Computed values

r2SCAN molecular dynamics predicts that the recoil ejection of F from the surface of dimerized Si(100) (2×1) carrying 6.8 F atoms/nm² on former Cl sites of an adlayer of one Cl per dimer atom (topmost F, bonded to 1 surface Si atom, initial velocity along the outward normal, 1.18 nm² supercell, T = 0 K) (remark: this method missed its lab check on differences between elements' cohesive energies) has a threshold energy for recoil ejection of 6.78 eV and a threshold recoil energy divided by the unrelaxed removal energy of 1.19. r2SCAN molecular dynamics predicts that the recoil ejection of Cl from the surface of Cl-modified W(110) (10.6 Cl nm⁻² added to the bare surface) (topmost Cl, bonded to 1 surface W atom, initial velocity along the outward normal, 0.85 nm² supercell, T = 0 K) (remark: this method missed its lab check on differences between elements' cohesive energies; the fragment may still share charge with the slab where its flight was stopped) has a threshold energy for recoil ejection of 3.59 eV and a threshold recoil energy divided by the unrelaxed removal energy of 1.00. r2SCAN molecular dynamics predicts that the recoil ejection of N from the surface of rearranged form of bare β-Si3N4(0001) (kick along the outward normal to the N atom, which has 3 N-Si bonds to the surface and lies 0.46 Å below the highest atom, 1.50 nm² cell at 0 K) (remark: not checked against measurements) has a threshold energy for recoil ejection of 11.5 eV and a threshold recoil energy divided by the unrelaxed removal energy of 1.23.